First-principles data

Rh7Ni2 [P-31m] was studied in TM, where its density of states within about 0.4 eV of the Fermi level equals 1.512 states/eV per atom, its spin polarisation near the Fermi level equals -1.66 % and its largest spin moment on one atom equals 0.650 μB.
The Co_Al defect in Cu3AlTe4 [P-43m] (on 1 of 4 sublattice sites) was studied in PBEsol, where its density of states within about 0.4 eV of the Fermi level equals 0.453 states/eV per atom.
A neutral Zr-on-Pd antisite (site 1 of 5) in ScZr3Pd12 [P4/mmm] (32-atom cell) was studied in r2SCAN, where its density of states within about 0.4 eV of the Fermi level equals 0.319 states/eV per atom.
A neutral Pu vacancy in PuSe [Pm-3m] (32-atom cell) was studied in PBEsol, where its density of states within about 0.4 eV of the Fermi level equals 2.222 states/eV per atom, its spin polarisation near the Fermi level equals 94.93 %, its net spin moment of the cell equals 87.36 μB and its largest spin moment on one atom equals 5.223 μB.
Zn substituting for Ge in Sr2NiGe [R3m] (1 in 7) was studied in BLYP, where its density of states within about 0.4 eV of the Fermi level equals 0.769 states/eV per atom.
Ru substituting for Rh in CrRh2Sn [P4/mmm] (1 in 16) was studied in LDA, where its density of states within about 0.4 eV of the Fermi level equals 0.846 states/eV per atom, its spin polarisation near the Fermi level equals 55.92 %, its net spin moment of the cell equals 27.02 μB and its largest spin moment on one atom equals 3.013 μB.
FeCo2Ga [P4/mmm] was studied in r2SCAN, where its density of states within about 0.4 eV of the Fermi level equals 0.565 states/eV per atom, its spin polarisation near the Fermi level equals -28.91 % and its largest spin moment on one atom equals 2.997 μB.
The Al_Os defect in Li2OsCl6 [R-3] (on 1 of 4 sublattice sites) was studied in rVV10, where its density of states within about 0.4 eV of the Fermi level equals 0.314 states/eV per atom, its spin polarisation near the Fermi level equals -92.22 %, its net spin moment of the cell equals 7 μB and its largest spin moment on one atom equals 1.428 μB.
Ba2SnBiO6 [Fm-3m] was studied in PBEsol, where its density of states within about 0.4 eV of the Fermi level equals 0.107 states/eV per atom, its shear modulus (Hill average) equals 77.32 GPa, its Young's modulus (Hill average) equals 194.4 GPa, its elastic constant C11 equals 262.6 GPa, its elastic constant C12 equals 68.78 GPa and its elastic constant C44 equals 66.45 GPa.
The Pt_Pd⁰ defect (site 2 of 5) in PtPd12Bi3 [P4/mmm] (cell size N_atoms = 32) was studied in r2SCAN, where its density of states within about 0.4 eV of the Fermi level equals 0.698 states/eV per atom.
Within MS-B86bl, rhombohedral Ni3C is found to have a density of states within about 0.4 eV of the Fermi level of 0.610 states/eV per atom.
Within r2SCAN, the Sn_Si⁰ defect (site 3 of 3) in SnGePbSi5 [Cm] (cell size N_atoms = 32) is found to have a density of states within about 0.4 eV of the Fermi level of 0.061 states/eV per atom.